First-principles data

AuHgS (C2/m) / r2SCAN / unit cell dimension a 6.460 Å / unit-cell parameter b 7.012 Å / unit-cell parameter c 7.312 Å / ρ_calc 9.528 g/cm³ / mean nearest-neighbour distance 2.363 Å
RbBrCl2 (P63/mmc), Se_Br center, 1 in 8 / r2SCAN / unit cell dimension a 5.341 Å / unit-cell parameter c 14.57 Å / average distance from the dopant site to its 2 nearest neighbors 2.410 Å / per-atom volume change ΔV/V_0 -0.086 %
Rb2HfClBr5 (I4mm), Se_Br center (5-fold site), 1 in 20 / HSE06 / unit cell dimension a 7.817 Å / unit-cell parameter c 10.57 Å / average nearest-neighbor distance at the doped site 2.605 Å / per-atom volume change ΔV/V_0 1.712 %
Sc4ZrNi2Bi (Fmmm), Pb_Bi center, 1 in 4 / r2SCAN / unit cell dimension a 9.829 Å / unit-cell parameter b 9.835 Å / unit-cell parameter c 13.55 Å / average distance from the dopant site to its 10 nearest neighbors 3.110 Å / per-atom volume change ΔV/V_0 -0.031 %
Zr3N2 (R3m) / r2SCAN / unit cell dimension a 3.241 Å / unit-cell parameter c 24.05 Å
ZnCN2 (C2), Ca substituting for Zn, 1 in 8 / r2SCAN / unit cell dimension a 10.42 Å / unit-cell parameter b 8.864 Å / unit-cell parameter c 5.475 Å / average distance from the dopant site to its 4 nearest neighbors 2.336 Å / per-atom volume change ΔV/V_0 3.154 %
CrIr3 (Pm-3m), Si_Cr center, 1 in 8 / r2SCAN / unit cell dimension a 3.804 Å / average distance from the dopant site to its 12 nearest neighbors 2.705 Å / per-atom volume change ΔV/V_0 -0.129 %
diamond-cubic Ge (Fd-3m), Be_Ge center, 1 in 32 / r2SCAN / unit cell dimension a 5.646 Å / average distance from the dopant site to its 4 nearest neighbors 2.260 Å / per-atom volume change ΔV/V_0 -1.547 %
CoPt3 (Pmmm), Zn_Pt center (next to 4 Co and 8 Pt), 4.17% Zn / r2SCAN / unit cell dimension a 2.720 Å / unit-cell parameter b 3.856 Å / unit-cell parameter c 5.492 Å / average distance from the dopant site to its 12 nearest neighbors 2.722 Å / per-atom volume change ΔV/V_0 -0.281 %
Ga3Al2N4P (Cm), Mg_Al center (site 1 of 2), 1 in 6 / r2SCAN / unit cell dimension a 10.97 Å / unit-cell parameter b 3.222 Å / unit-cell parameter c 8.143 Å / average distance from the dopant site to its 4 nearest neighbors 2.086 Å / per-atom volume change ΔV/V_0 0.897 %
NbV6Mo2, slab cut parallel to the (001) plane, about 9 Å thick (on the ordered crystal's own axes) / PBEsol / unit cell dimension a 3.038 Å / unit-cell parameter b 9.538 Å / mean nearest-neighbour distance 2.503 Å / separation of the outermost nuclei along the surface normal 7.354 Å
VMoO5 (Cm), N substituting for O (next to 1 Mo), 1 in 20 / r2SCAN / unit cell dimension a 9.436 Å / unit-cell parameter b 3.693 Å / unit-cell parameter c 6.388 Å / average nearest-neighbor distance at the doped site 1.713 Å / per-atom volume change ΔV/V_0 0.233 %